DFT results

[transition-state theory on r2SCAN+rVV10] methylated amorphous SiO2 (a model of SiOCH), with 2.8 Si-CH3 and 1.4 OH per nm², reaction O-H* + Ru(acac)3 → O-Ru(acac)2* + Hacac (Ru(acac)3 = tris(acetylacetonato)ruthenium) at a full inhibitor layer of bis(dimethylamino)dimethylsilane (bound by SiMe2(NMe2)2 + H* → SiC4H12N* + C2H7N; 0.7 per nm²), 1.45 nm² cell, gas at 10 Pa (remark: not checked against measurements; crowded by its periodic images; one patch of a glass that a learned potential made; the slab may have a lower form; with estimated vibrations): common logarithm of the net per-site reaction rate in s⁻¹ at 150 °C, competition from other reactions ignored = -23.3, common logarithm of the net per-site reaction rate in s⁻¹ at 250 °C, competition from other reactions ignored = -19.8, common logarithm of the net per-site reaction rate in s⁻¹ at 350 °C, competition from other reactions ignored = -17.4
[transition-state theory on rev-vdW-DF2//r2SCAN+rVV10] amorphous Al2O3 with 7.2 OH per nm², reaction O-H* + SiCl4 → O-SiCl3* + HCl, 1.11 nm² cell, gas at 10 Pa (remark: this method missed its lab check on sticking probabilities; a higher saddle may lie on the way; includes a surface proton's move; one patch of a glass that a learned potential made; other bonds change too; the slab has a lower form): common logarithm of the net per-site reaction rate in s⁻¹ at 150 °C, competition from other reactions ignored = 4.1, common logarithm of the net per-site reaction rate in s⁻¹ at 250 °C, competition from other reactions ignored = 3.6, common logarithm of the net per-site reaction rate in s⁻¹ at 350 °C, competition from other reactions ignored = 3.0, common logarithm of the net per-site reaction rate in s⁻¹ at 450 °C, competition from other reactions ignored = 2.6
[transition-state theory on ωB97M-V//r2SCAN+rVV10] OH-terminated amorphous HfO₂ (6.7 OH nm⁻²), reaction O-H* + Hf(MeCp)2Me(OMe) → O-Hf(MeCp)2Me* + MeOH (Hf(MeCp)2Me(OMe) = methoxo(methyl)bis(methylcyclopentadienyl)hafnium) at a full inhibitor layer of trimethoxy(propyl)silane (bound by Si(nPr)(OMe)3 + H* → SiC5H13O2* + CH4O; 2.5 per nm²), 1.19 nm² cell, gas at 10 Pa (remark: not checked against measurements; a structure isn't fully relaxed; from a constrained structure, not a true saddle; one patch of a glass that a learned potential made; the final products' energy is unknown; with estimated vibrations): common logarithm of the net per-site reaction rate in s⁻¹ at 150 °C, competition from other reactions ignored = -50.9, common logarithm of the net per-site reaction rate in s⁻¹ at 250 °C, competition from other reactions ignored = -42.0, common logarithm of the net per-site reaction rate in s⁻¹ at 350 °C, competition from other reactions ignored = -35.9
[transition-state theory on optB88-vdW//r2SCAN+rVV10] clean (100)-oriented TiN surface, reaction MoCp2H2 → MoH2(C5H5)* + C5H5* (MoCp2H2 = bis(cyclopentadienyl)dihydridomolybdenum) at a full inhibitor layer of bis(dimethylamino)dimethylsilane (bound by SiMe2(NMe2)2 → SiC4H12N* + C2H6N*; 1.1 per nm²), 1.78 nm² cell, gas at 10 Pa (remark: not checked against measurements; its electronic state is in doubt; with estimated vibrations): common logarithm of the net per-site reaction rate in s⁻¹ at 150 °C, competition from other reactions ignored = -18.8, common logarithm of the net per-site reaction rate in s⁻¹ at 250 °C, competition from other reactions ignored = -15.4, common logarithm of the net per-site reaction rate in s⁻¹ at 350 °C, competition from other reactions ignored = -13.2
[transition-state theory on rev-vdW-DF2//r2SCAN+rVV10] Si(100)-(2×1) with two H per dimer, one on each dimer atom, reaction Si-H* + Hf(MeCp)2Me2 → Si-Hf(MeCp)2Me* + CH4 (Hf(MeCp)2Me2 = dimethylbis(methylcyclopentadienyl)hafnium), 1.18 nm² cell, gas at 10 Pa (remark: this method missed its lab check on sticking probabilities; crowded by its periodic images): common logarithm of the net per-site reaction rate in s⁻¹ at 150 °C, competition from other reactions ignored = -7.6, common logarithm of the net per-site reaction rate in s⁻¹ at 250 °C, competition from other reactions ignored = -6.5, common logarithm of the net per-site reaction rate in s⁻¹ at 350 °C, competition from other reactions ignored = -5.8, common logarithm of the net per-site reaction rate in s⁻¹ at 450 °C, competition from other reactions ignored = -5.2
[transition-state theory on rev-vdW-DF2//r2SCAN+rVV10] clean Ru(0001), reaction CoCp(CO)2 → Co(C5H5)(CO)* + CO* (CoCp(CO)2 = dicarbonyl(cyclopentadienyl)cobalt) at a full inhibitor layer of aniline (bound by aniline → C6H6N* + ½ H2; 1.9 per nm²), 1.57 nm² cell, gas at 10 Pa (remark: not checked against measurements; its electronic state is in doubt; the product can fall back, so it assumes a further step that takes 1 s; with estimated vibrations): common logarithm of the net per-site reaction rate in s⁻¹ at 150 °C, competition from other reactions ignored = 4.3, common logarithm of the net per-site reaction rate in s⁻¹ at 250 °C, competition from other reactions ignored = 4.2, common logarithm of the net per-site reaction rate in s⁻¹ at 350 °C, competition from other reactions ignored = 3.9
[transition-state theory on rev-vdW-DF2//r2SCAN+rVV10] OH-terminated amorphous TiO₂ (4.1 OH nm⁻²), reaction Mo(MeCp)(CO)2(NO) → Mo(MeCp)(CO)(NO)* + CO (Mo(MeCp)(CO)2(NO) = dicarbonyl(methylcyclopentadienyl)(nitrosyl)molybdenum), 1.46 nm² cell, gas at 10 Pa (remark: this method missed its lab check on sticking probabilities; one patch of a glass that a learned potential made; with estimated vibrations): common logarithm of the net per-site reaction rate in s⁻¹ at 150 °C, competition from other reactions ignored = -10.1, common logarithm of the net per-site reaction rate in s⁻¹ at 250 °C, competition from other reactions ignored = -8.6, common logarithm of the net per-site reaction rate in s⁻¹ at 350 °C, competition from other reactions ignored = -7.6, common logarithm of the net per-site reaction rate in s⁻¹ at 450 °C, competition from other reactions ignored = -6.8
[transition-state theory on r2SCAN+rVV10] a-Si₃N₄ slab terminated by NH₂ (4.3 nm⁻²) and NH (4.3 nm⁻²), reaction Mo(CO)6 → MoC6O6(NH2)* (in which the surface's Si-N bond parts, with what it took from the surface in brackets) at a full inhibitor layer of pivalic acid (bound by tBuCOOH + NH2* → C5H9O2* + NH3; 3.4 per nm²), 1.16 nm² cell, gas at 10 Pa (remark: not checked against measurements; from a constrained structure, not a true saddle; its edge-sharing tetrahedra may be unusually reactive; one patch of a glass that a learned potential made; the final products' energy is unknown; the slab has a lower form; with estimated vibrations): common logarithm of the net per-site reaction rate in s⁻¹ at 150 °C, competition from other reactions ignored = -56.0, common logarithm of the net per-site reaction rate in s⁻¹ at 250 °C, competition from other reactions ignored = -45.4, common logarithm of the net per-site reaction rate in s⁻¹ at 350 °C, competition from other reactions ignored = -38.1
[transition-state theory on optB88-vdW//r2SCAN+rVV10] clean Cu(111), reaction Ru(tmm)(CO)3 → Ru(tmm)(CO)2* + CO* (Ru(tmm)(CO)3 = tricarbonyl(trimethylenemethane)ruthenium) at a full inhibitor layer of pyridine (bound by pyridine → C5H4N* + ½ H2; 4.7 per nm²), less one molecule per cell,, 1.48 nm² cell, gas at 10 Pa (remark: not checked against measurements; an unconfirmed saddle; the inhibitors move aside, over an unknown barrier; the product can fall back, so it assumes a further step that takes 1 s; with estimated vibrations): common logarithm of the net per-site reaction rate in s⁻¹ at 150 °C, competition from other reactions ignored = -27.2, common logarithm of the net per-site reaction rate in s⁻¹ at 250 °C, competition from other reactions ignored = -24.6, common logarithm of the net per-site reaction rate in s⁻¹ at 350 °C, competition from other reactions ignored = -22.7
[transition-state theory on optB88-vdW//r2SCAN+rVV10] clean W(110), reaction MoCl5 → MoCl4* + Cl* at a full inhibitor layer of butyl(dimethylamino)dimethylsilane (bound by SiMe2(nBu)(NMe2) → SiC8H20N* + ½ H2; 2.0 per nm²), less one molecule per cell,, 1.48 nm² cell, gas at 10 Pa (remark: not checked against measurements; from a constrained structure, not a true saddle; its electronic state is in doubt; other bonds change too; the product can fall back, so it assumes a further step that takes 1 s; with estimated vibrations): common logarithm of the net per-site reaction rate in s⁻¹ at 250 °C, competition from other reactions ignored = 0.6, common logarithm of the net per-site reaction rate in s⁻¹ at 400 °C, competition from other reactions ignored = 0.6, common logarithm of the net per-site reaction rate in s⁻¹ at 550 °C, competition from other reactions ignored = 0.7
[transition-state theory on r2SCAN+rVV10] hydroxylated monoclinic ZrO₂(-111) with 4.5 bridging OH nm⁻², reaction Ru(tmm)(CO)3 → Ru(tmm)(CO)2* + CO (Ru(tmm)(CO)3 = tricarbonyl(trimethylenemethane)ruthenium) at a full inhibitor layer of aniline (bound by aniline + OH* → C6H6N* + H2O; 2.3 per nm²), less one molecule per cell,, 1.33 nm² cell, gas at 10 Pa (remark: not checked against measurements; an unconfirmed saddle; with estimated vibrations): common logarithm of the net per-site reaction rate in s⁻¹ at 150 °C, competition from other reactions ignored = -11.1, common logarithm of the net per-site reaction rate in s⁻¹ at 250 °C, competition from other reactions ignored = -8.9, common logarithm of the net per-site reaction rate in s⁻¹ at 350 °C, competition from other reactions ignored = -7.5
[transition-state theory on r2SCAN+rVV10] model ruthenium native oxide, disordered RuO₂ on Ru(0001), OH density 3.8 per nm², reaction Ru(EtCp)2 → C14H17Ru* + H* (by C-H scission; Ru(EtCp)2 = bis(ethylcyclopentadienyl)ruthenium) at a full inhibitor layer of (dimethylamino)trimethylsilane (bound by SiMe3(NMe2) + H* → SiC3H9* + C2H7N; 2.5 per nm²), 1.57 nm² cell, gas at 10 Pa (remark: not checked against measurements; a product has no bond to the surface, and might desorb; from a constrained structure, not a true saddle; one patch of a glass that a learned potential made; the product can fall back, so it assumes a further step that takes 1 s; with estimated vibrations): common logarithm of the net per-site reaction rate in s⁻¹ at 150 °C, competition from other reactions ignored = -30.9, common logarithm of the net per-site reaction rate in s⁻¹ at 250 °C, competition from other reactions ignored = -27.9, common logarithm of the net per-site reaction rate in s⁻¹ at 350 °C, competition from other reactions ignored = -25.9